DFT results

With MACE-MPA-0 (machine-learned potential), we obtain for Y6Si3Te2S (space group C2/m) an enthalpy of formation of -1.2 eV atom⁻¹.

Calculations on Ba2Pt3Ga (space group Pmm2) with HISS yield an average volume per atom of 26 Å³ per atom.

Calculations on YScCd (space group I4mm) with HSE yield a calculated VBM–CBM gap of 0.0 eV.

With PET-OMAD-S (machine-learned potential), we obtain for Pb2Ge3C (space group Cm) (on the lattice of Sn2Ge3C) a frequency of the lowest Γ-point optical mode (negative values denote imaginary frequencies) of 30.85 cm-1.

Calculations on In4AlN4As (space group Imm2) with SevenNet-l3i5 (machine-learned potential) yield an enthalpy of formation of -0.1 eV atom⁻¹.

Calculations on ordered MgS0.6Te0.4 (space group Imm2) with MS0 yield an enthalpy of formation of -1.3 eV atom⁻¹.

Calculations on Ti6MoWCo4 (space group I4/mmm) with GGA-PBEsol yield a compression modulus of 191 GPa.

Calculations on HfReS2Te2 (space group P3m1) with RPA@r²SCAN (remark: doubtful: it includes the strain energy of another functional's geometry) yield an enthalpy of formation of -0.6 eV atom⁻¹.